AM05 predicts that AgAu4Mn in P4/mmm (remark: not the ground state) has an average DOS within approximately ±0.4 eV of the Fermi level of 0.359 states/eV per atom, a near-E_F spin polarization of -24.46 % and a highest spin magnetic moment among all atomic sites of 3.986 Bohr magnetons.
LAK gives Nb5OPt3 in P63/mcm an average DOS within approximately ±0.4 eV of the Fermi level of 0.675 states/eV per atom.
HISS gives a neutral nickel vacancy (VNi) in CuNiRu in P3m1 (simulation box of 27 atoms) an average DOS within approximately ±0.4 eV of the Fermi level of 0.695 states/eV per atom.
MGGAC gives Mn substituting for Ni (site 1 of 2) in HfMoNi6 in P-6m2 (1 in 18) an average DOS within approximately ±0.4 eV of the Fermi level of 0.747 states/eV per atom.
HISS gives neutral tantalum on the ruthenium site (TaRu) (next to 2 Ta and 6 Ti) in Ru6TaTi5 in Immm (simulation box of 24 atoms) (remark: doubtful: the average over energy may be far from the value at the Fermi level itself, and can even change the other way) an average DOS within approximately ±0.4 eV of the Fermi level of 0.240 states/eV per atom.
r2SCAN predicts that selenium at the tellurium position (SeTe) (next to 3 Ca and 3 La) in CaLa3Te4 in P63/mmc (doped with 12.5% selenium) has an average DOS within approximately ±0.4 eV of the Fermi level of 0.566 states/eV per atom.
PBEsol gives Al substituting for Pd (4-fold site) in hexagonal Pd2Ge in P-62m (5.56% Al) an average DOS within approximately ±0.4 eV of the Fermi level of 0.218 states/eV per atom.
r2SCAN gives a neutral nickel vacancy (VNi) (site 2 of 4) in Al6CoNi4Rh in Pmm2 (simulation box of 24 atoms) an average DOS within approximately ±0.4 eV of the Fermi level of 0.349 states/eV per atom, a near-E_F spin polarization of -0.05 %, a total magnetic moment per cell of 2.879 Bohr magnetons and a highest spin magnetic moment among all atomic sites of 1.096 Bohr magnetons.
LDA predicts that a neutral silver vacancy (VAg) in AgAu3 in P63/mmc (simulation box of 24 atoms) (remark: doubtful) has an average DOS within approximately ±0.4 eV of the Fermi level of 0.241 states/eV per atom.
OFR2 gives cadmium at the titanium position (CdTi) in O5Ti4 in I4/m (doped with 25% cadmium) an average DOS within approximately ±0.4 eV of the Fermi level of 0.376 states/eV per atom.
AM05 predicts that Ir4Sn7Zn in Fd-3m (dopants far apart) (remark: doubtful) has an average DOS within approximately ±0.4 eV of the Fermi level of 0.531 states/eV per atom.
BEEF-vdW predicts that neutral titanium on the iron site (TiFe) in FeIrTi2 in Fm-3m (simulation box of 32 atoms) has an average DOS within approximately ±0.4 eV of the Fermi level of 0.761 states/eV per atom, a near-E_F spin polarization of 23.85 %, a total magnetic moment per cell of 4.754 Bohr magnetons and a highest spin magnetic moment among all atomic sites of 1.270 Bohr magnetons.